{"compound": "gas-phase abstraction Al(CH3CH(CH3)O)(CH3)2 + Cl → Al(CH3CH(CH3)O)(CH2)(CH3) + HCl", "method": "ωB97X-D3(BJ)", "net atomic charge of Al in the first product by Hirshfeld partitioning [e]": 0.58, "length of the newly formed Cl–H bond in the second product [Å]": 1.28, "Mayer bond index for the Cl-H bond formed in the second product": 0.99, "Hirshfeld charge of the chlorine atom in the second product [e]": -0.13}